| formula | system | functional | remark | result |
|---|---|---|---|---|
| V_O defect in the interface region of HfO2 on Si(001) | 2.7 Å into the amorphous HfO2 from interface 1, the upper (001) face of Si against HfO2, total charge 0, reaction: the O vacancy + H2 → 2 H on its cations | r2SCAN+rVV10 | one path at one site in one model; the H2 is bound to the site; a doubtful saddle; no saddle lies above both ends; not checked against measurements | E_a,rev 2.07 eV |
| near-interfacial V_O in an amorphous Al2O3/InGaZn4O7 bilayer, both layers amorphous | 0.4 Å into the amorphous Al2O3 from interface 2, total charge +2, reaction: H in the O vacancy + H on a nearby anion → the vacancy + H2 | r²SCAN | one path at one site in one model; an end point may not be fully relaxed; the climb out of an intermediate well exceeds this barrier; more than one step, with one saddle converged; not checked against measurements | E_a,rev 0.08 eV |
| GaN(0001), with OH on three in four of the top Ga atoms and H2O on the rest | reaction O-H* + Ti(NMe2)4 → O-Ti(NMe2)3* + HNMe2 (first ligand exchange), 1.05 nm² cell | RPBE//r2SCAN+rVV10 | r2SCAN+rVV10 missed its lab check on barriers; a higher saddle may lie on the way; other bonds change too; the polar slab has an unscreened field; the saddle covers only a later part of the step; the saddle covers only part of the step; the saddle may be that of another motion | energy barrier of the reverse surface reaction, from adsorbed products 0.04 eV |
| normal Al–O bond near the Al2O3/In0.5Ga0.5As interface on the As-terminated (001) face | 1.0 Å into the amorphous Al2O3 from interface 1, the upper As-terminated (001) face of In0.5Ga0.5As against Al2O3, total charge 0, reaction: Al-O + NH3 → Al-NH2 + H-O | RPBE | one path at one site in one model; the bonds that change differ from those named; an end point may not be fully relaxed; the products have a lower arrangement; not checked against measurements | E_a,rev 0.48 eV; reaction energy 2.32 eV |
| α-cristobalite SiO2(101) with 4.9 NH2 per nm² | etch step (*O)3Si(NH2) + HCl(g) → (*O)3SiCl + NH3(g) (HCl replacing NH2), 1.63 nm² cell | r2SCAN+rVV10 | this method missed its lab check on barriers; a higher saddle may lie on the way; a lower path may exist; the saddle covers only a later part of the step; the saddle covers only part of the step; the surface is metastable, as it has a lower form | backward activation energy E_a,b (adsorbed products as reference) 1.00 eV |
| single MoS2 layer | etch step O3(g) → O (on 1 S) + O2 (near the surface, with no covalent bond to it) (O3 breaking its O-O bond), 1.40 nm² cell | rev-vdW-DF2//r2SCAN+rVV10 | not checked against measurements; a spin crossing wasn't calculated; its electronic state is in doubt | reverse reaction barrier 2.27 eV |
| Cl-terminated Si(111) with one Cl per top-layer Si atom | etch step (*Si)2SiCl2 + Cl(g) → (*Si)SiCl3 + *Si• (Cl• breaking the Si-Si back bond; once the site has reacted with 1 Cl2), 1.15 nm² cell | r2SCAN+rVV10 | this method missed its lab check on barriers; an adsorbed atom starts beneath the surface; includes the strain of a crowded layer; its electronic state is in doubt; other bonds change too; semilocal DFT tends to lower or remove radicals' barriers | reverse reaction barrier 2.46 eV |
| β-Si3N4(0001) with a mixed termination of 6.0 OH nm⁻² and 6.0 NH nm⁻² | etch step (*N)2(*NH)Si(OH) + HF(g) → (*N)2SiF(OH)···*NH2 (HF adding across the Si-N back bond (to *NH)), 1.50 nm² cell | HSE06-D3(BJ)//r2SCAN+rVV10 with a CCSD(T) cluster correction | r2SCAN+rVV10 missed its lab check on barriers; the surface is metastable, as it has a lower form | E_a,rev 0.25 eV |
| hydroxylated α-Al2O3(0001), with 5.1 terminal OH and 5.1 bridging OH per nm² | etch step *Al + *OH + HI(g) → *Al-I + H2O(g) (HI turning OH into H2O), 1.37 nm² cell | rev-vdW-DF2//r2SCAN+rVV10 | not checked against measurements; a higher saddle may lie on the way; the saddle covers only a later part of the step; the saddle covers only part of the step; the saddle may be that of another motion | backward activation energy E_a,b (adsorbed products as reference) 0.22 eV |
| otherwise clean Si0.5Ge0.5(001)-2×1, strained to the lattice of Si (−2.0%) | reaction Si2H5* → SiH2* + SiH3* (decomposition of an adsorbed fragment; the group's SiH3 moves to a surface Si atom that is two bonds from its site, and its Si atom bonds to a surface Ge atom that is two bonds from its site) at the two atoms of one dimer (Si-Si2H5 and Si-H), 2.36 nm² cell | RPBE//r2SCAN+rVV10 | r2SCAN+rVV10 missed its lab check on barriers; a lower path may exist; one random arrangement of the alloy; other bonds change too; the product isn't quite the equation's; the reference surface isn't in its lowest form | E_a,rev 0.29 eV |
| bare AlN(10-10) | reaction GaCl3(g) → GaCl2* + Cl* (dissociative adsorption; GaCl2 goes to the N atom and Cl to the Al atom) at two bonded surface atoms (bare Al and bare N), 1.23 nm² cell | rev-vdW-DF2//r2SCAN+rVV10 | r2SCAN+rVV10 missed its lab check on barriers; a higher saddle may lie on the way; the saddle covers only a later part of the step; the saddle covers only part of the step; the saddle may be that of another motion | E_a,rev 0.25 eV |
| a Si dangling bond (backed by three O) near the interface of SiO2 on Si0.75Ge0.25(001) strained to Si | 3.6 Å into the amorphous SiO2 from interface 2, total charge 0, reaction: Si-H + NH3 → Si-NH2 + H2 | HSE | one path at one site in one model; an end point may not be fully relaxed; the products have a lower arrangement; not checked against measurements | E_a,rev 1.64 eV |
| clean m-ZrO2(-111) | ligand transfer O* + BBr3 → O-BBr2* + Br*, which hands Br to a top Zr atom (originally bonded to 6 O), 1.33 nm² cell | rev-vdW-DF2//r2SCAN+rVV10 | not checked against measurements; a higher saddle may lie on the way; the ligand ends on another atom; the saddle covers only a later part of the step; the saddle covers only part of the step | reverse reaction barrier 0.23 eV |
| O monovacancy close to the am-SiO2/beta-Ga2O3(-201) heterointerface | 1.7 Å into the β-Ga2O3 from interface 1, total charge +2, reaction: H in the O vacancy + H on a nearby anion → the vacancy + H2 | HISS | one path at one site in one model; not checked against measurements | E_a,rev 0.61 eV |
| C adatom on the hollow site with a dangling bond and three Si back-bonds, near the SiO2 interface on polar 4H-SiC faces (model 3) | 0.5 Å into the amorphous SiO2 from interface 1, the Si face, (0001), of 4H-SiC against SiO2, total charge 0, reaction: C• + H2 → C-H + H | HISS | one path at one site in one model; the products have a lower arrangement; the same calculation in HSE06 missed its lab check | E_a,rev 0.53 eV |
| chlorinated monoclinic HfO2(-111), with 9.2 Cl per nm² | ligand transfer Cl* + SiI(CH3)3 → I* + SiCl(CH3)3, which hands I to a top Hf atom (originally bonded to 4 O and 3 Cl), 1.31 nm² cell | r2SCAN+rVV10 | this method missed its lab check on barriers; a far lower form of the product probably exists; a lower path may exist; includes the strain of a crowded layer | barrier for the reverse step, starting from an intermediate 0.23 eV |